Computed values

With r²SCAN+rVV10, we obtain for a single Ir adatom at a B step (with a triangular microfacet), with Ag in every second site of its edge, of Ir(111) (remark: this method missed its lab check on metal adatoms; the adatom is metastable, as it's lower once it enters or rearranges the surface; the added element's arrangement is assumed) an adatom adsorption energy at the lower step edge, referenced to the isolated atom (negative if bound) of -6.465 eV.

With r²SCAN+rVV10, we obtain for an isolated Rh adatom at an Bi-alloyed A-type step edge on Rh(111) (Bi in alternate edge sites) (remark: this method missed its lab check on metal adatoms; the adatom is metastable, as it's lower once it enters or rearranges the surface; the slab's magnetism may be an artefact; the added element's arrangement is assumed) an adatom adsorption energy at the lower step edge, referenced to the isolated atom (negative if bound) of -5.058 eV.

With RPBE, we obtain for a single Mg adatom at a densely packed step edge of Mo(110) (remark: the same calculation in r2SCAN+rVV10 missed its lab check on metal adatoms) an adatom adsorption energy at the lower step edge, referenced to the isolated atom (negative if bound) of -2.183 eV.

Calculations on one Pt adatom at the triangular-microfaceted B step of the Cu(111) surface with RPBE (remark: the same calculation in r2SCAN+rVV10 missed its lab check on metal adatoms; the adatom is metastable, as it's lower once it enters or rearranges the surface) yield an adatom adsorption energy at the lower step edge, referenced to the isolated atom (negative if bound) of -4.701 eV.